Computed values

When a Ba2H3I(11-20) slab [P-3m1, trigonal] (8.9 Å thick) is calculated with r²SCAN, the electron affinity χ is 0.98 eV. When a neutral Zn-on-Hf antisite in ScHfZn2 [P4/mmm] (32-atom cell, from the pure elements) is calculated with HSE06 (remark: doubtful: it includes the strain energy of another functional's geometry), the E_form is 0.46 eV. When the S(P) defect (site 1 of 3) in In3P2As [P1, triclinic] (1 in every 12 substituted) is calculated with mTASK, the theoretical widest DOS gap near the Fermi level EF is 1.276 eV and the theoretical HOMO-LUMO energy gap ΔEHL is 0.000 eV. When MnGeS4 [C2/m, monoclinic] is calculated with LDA (remark: doubtful: it relaxed to a cell whose proportions differ from the given one's by over 8%), the bulk modulus B0 is 57 GPa. We ran r2SCAN+D3(BJ) on fergusonite LuNbO4 [C2/c] (remark: doubtful: it includes the strain energy of another functional's geometry) and found that its heat of formation is -3.46 eV per atom. We ran HSE06 on the neutral Ge(Ru) defect in YbRu2Ge2 [I4/mmm, tetragonal] (relative to the pure elements, supercell of 25 atoms) (remark: doubtful: it includes the strain energy of another functional's geometry) and found that its E_form is 1.79 eV. We ran r²SCAN on BaSrBi2NiTe2O12 [R3, rhombohedral] (remark: doubtful) and found that its hole effective mass (harmonic mean over directions) is 5.112 m0. When beta-Nb2C [P-31m] is calculated with optB86b-vdW, the electronic density of states near the Fermi level (within about 0.4 eV) is 0.493 states/eV per atom. When a (100) film of Zr2ZnIn (~11 Å thick ({110} of the parent tetragonal lattice), outermost In replaced by Cd) is calculated with GGA-PBEsol, the E_vac − EF is 3.92 eV. When an Al2GeS(110) slab [I-42d, tetragonal] (7.9 Å thick) is calculated with WC, the electron affinity χ is 4.20 eV. We ran r²SCAN on the neutral V(Zn) defect (5-fold site) in Sr3YZn4 [P4/mmm, tetragonal] (32 atoms per supercell) and found that its electronic density of states near the Fermi level (within about 0.4 eV) is 0.701 states/eV per atom. When the (110) surface of CaLaS2 [P4/mmm] (14.3 Å film) is calculated with r2SCAN+SOC, the surface energy is 0.61 J m⁻².